{"compound": "tetragonal TaNi2", "space_group": "I4/mmm, tetragonal", "system": "(112)-oriented surface, spin-unpolarized", "method": "GGA-PBEsol", "work function [eV]": 3.91}
{"compound": "tetragonal CrFe3As4", "space_group": "P-42m, tetragonal", "system": "(001)-oriented surface", "method": "r²SCAN", "work function [eV]": 5.19}
{"compound": "monoclinic TaW2Co2NiB3", "space_group": "P2_1/c, monoclinic", "system": "(110)-oriented surface, spin-unpolarized", "method": "r²SCAN", "work function [eV]": 4.55}
{"compound": "Ta3Au2C2", "space_group": "R-3m", "system": "(0001) surface", "method": "r²SCAN", "work function [eV]": 4.12}
{"compound": "Hf2CBi2", "space_group": "R-3m", "system": "(0001) surface", "method": "vdW-DF-cx", "work function [eV]": 4.11}
{"compound": "trigonal VIr2Pt6", "space_group": "P-31m, trigonal", "system": "(2-1-11)-oriented surface", "method": "r²SCAN", "work function [eV]": 5.46}
{"compound": "Nb3IrAl2", "space_group": "P6/mmm", "system": "(0001) surface", "method": "r²SCAN", "work function [eV]": 3.61}
{"compound": "orthorhombic TaWCN", "space_group": "Pmm2, orthorhombic", "system": "(100)-oriented surface", "method": "r²SCAN", "work function [eV]": 5.00}
{"compound": "MgZr2Cu2", "space_group": "P4/mbm", "system": "(210) surface", "method": "r²SCAN", "work function [eV]": 3.62}
{"compound": "monoclinic BaAcCu4", "space_group": "C2/m, monoclinic", "system": "(001)-oriented surface", "method": "r²SCAN", "work function [eV]": 2.48}
{"compound": "monoclinic Fe2Al2Ge", "space_group": "C2/m, monoclinic", "system": "(310)-oriented surface", "method": "r²SCAN", "work function [eV]": 4.53}
{"compound": "tetragonal Na2Ti3Te2", "space_group": "I4/mmm, tetragonal", "system": "(001)-oriented surface", "method": "r2SCAN+rVV10", "work function [eV]": 3.14}
{"compound": "orthorhombic CoNi2", "space_group": "Cmcm, orthorhombic", "system": "(010)-oriented surface", "method": "r²SCAN", "work function [eV]": 4.80}
{"compound": "orthorhombic Nb4PtZn2", "space_group": "Cmmm, orthorhombic", "system": "(021)-oriented surface", "method": "r²SCAN", "work function [eV]": 4.02}
{"compound": "cubic PtCu3N", "space_group": "Pm-3m, cubic", "system": "(310)-oriented surface", "method": "r²SCAN", "work function [eV]": 4.93}
{"compound": "cubic Zr2CoRu", "space_group": "Fm-3m, cubic", "system": "(331)-oriented surface", "method": "r²SCAN", "work function [eV]": 3.74}